Computed values

Ag₅Sn (space group No. 189) | PET-OMAD-S (machine-learned potential) | lowest ω_opt(Γ) (< 0 if imaginary): 56.28 cm-1
AuSeH (space group P-1) | HSE06+D3(BJ) | computed bandgap: 0.0 eV